SbN9 [R-3], at 6 GPa
functional: PET-OMat-S+D3(BJ) (machine-learned potential)
remark: without LO-TO splitting
maximum zone-center phonon frequency (no LO-TO splitting): 2283 1/cm